First-principles data

- As₃GaIn₂ (space group P1): PBE lattice parameter a 4.253 angstrom, length of lattice vector b 8.219 angstrom, unit-cell parameter c 10.18 angstrom, ρ_calc 5.259 g/cm3, average nearest-neighbor distance 2.569 angstrom, average distance between In and its 4 nearest neighbours 2.663 angstrom
- Sc2BiAlO6 (space group R3): PBE lattice parameter a 5.394 angstrom, unit-cell parameter c 14.57 angstrom, ρ_calc 5.724 g/cm3, average nearest-neighbor distance 2.021 angstrom, average distance between Sc and its 6 nearest neighbours 2.151 angstrom
- AgTaO3 (space group R-3c): PBE lattice parameter a 5.565 angstrom, unit-cell parameter c 13.93 angstrom
- 1T-TaSe2 (space group P-3m1), P substituting for Se, under -3% of biaxial strain in the (0001) plane, 12.5% P: PBE+D3(BJ) lattice parameter a 3.337 angstrom, unit-cell parameter c 6.126 angstrom, average nearest-neighbor distance at the 3-coordinate dopant site 2.458 angstrom, ΔV_atom/V_atom -1.972 %
- Hf₂N₇Ti₅ (space group C2/m), carbon at the nitrogen position (CN) (site 4 of 4), doped with 7.14% carbon: r²SCAN lattice parameter a 13.42 angstrom, length of lattice vector b 3.069 angstrom, unit-cell parameter c 7.523 angstrom, average nearest-neighbor distance at the 6-coordinate dopant site 2.134 angstrom, ΔV_atom/V_atom 0.448 %
- CdSe₂Zn (space group R3m), biaxially strained by +2% in the (0001) plane ({111} in cubic notation): PBEsol lattice parameter a 4.214 angstrom, unit-cell parameter c 20.16 angstrom
- O₈Si₃Sn (space group C2): PBEsol lattice parameter a 7.218 angstrom, length of lattice vector b 7.178 angstrom, unit-cell parameter c 7.235 angstrom
- epsilon-dititanium nitride (space group P4₂/mnm): PBEsol lattice parameter a 4.904 angstrom, unit-cell parameter c 3.004 angstrom, ρ_calc 5.044 g/cm3, average nearest-neighbor distance 2.059 angstrom, shortest interatomic distance 2.059 angstrom; vs measured: a = 4.945, c = 3.034 Å (rutile), density = 4.913 g/cm³ (X-ray density)
- GeSi₅Sn₂ (space group R3m): PBEsol lattice parameter a 4.057 angstrom, unit-cell parameter c 39.90 angstrom
- PbSnSSe (space group R3m), Li substituting for Sn, 14.3% Li: PBE lattice parameter a 4.240 angstrom, unit-cell parameter c 20.66 angstrom, average nearest-neighbor distance at the 6-coordinate dopant site 2.915 angstrom, ΔV_atom/V_atom -2.690 %
- TiP (titanium phosphide) (space group Fm3̄m): PBEsol lattice parameter a 4.931 angstrom
- Ba₂O₃Pd, (100)-oriented film, thickness t ≈ 10 Å: PBE lattice parameter a 4.134 angstrom, length of lattice vector b 13.37 angstrom, average nearest-neighbor distance 2.208 angstrom, vertical distance between the top and bottom atoms 7.692 angstrom